DFT results

Calculations on Sn-site In (In_Sn) in B2F2O3Sn [P31m] with r2SCAN+rVV10 with HSE06 band edges yield an unpaired-electron count n_unp at a net charge of +1 of 0.00, an unpaired-electron count n_unp at a net charge of 0 of 1 and an unpaired-electron count n_unp at a net charge of -1 of 0.00.

With r2SCAN with HSE06 band edges, we obtain for As on B's site in cubic BAs [F-43m] (remark: further charges may be stable) an emission FWHM at 300 K for electron capture in charge state +2 of 0.19 eV.

With r²SCAN, we obtain for the (110) CoMn4O8 surface [C2/m] (top layer O, then O and CoMn2 and, on the other side, top layer 2 O, then 2 Mn) an averaged surface energy E_surf of 1.31 J/m^2 and a half the trace of the mean surface stress tensor (tensile positive) of 1.9 N/m.

With r²SCAN, we obtain for the (101) C4MoTi4 surface [I4/m] (top layer Ti, then C and Ti) an E_surf of 2.66 J/m^2.